[r2SCAN+rVV10] KAs4O6(N3) (P6/mmm): asymmetry η of the gradient at K = 0.00, quadrupole coupling of ³⁹K = 1.62 MHz
[r2SCAN+rVV10] K2ThF6 (P-62m): asymmetry η of the gradient at K = 0.00, quadrupole coupling of ³⁹K = 3.03 MHz
[r2SCAN+rVV10] K2TiH6 (P-62m): asymmetry η of the gradient at K = 0.00, quadrupole coupling of ³⁹K = 5.01 MHz